| Formula | Symmetry | Method | ρ [g/cm3] | D(EF) [per eV per atom] |
|---|---|---|---|---|
| orthorhombic ZrMoRu2P2 | Pmn21, orthorhombic | PBEsol | 8.89 | 0.59 |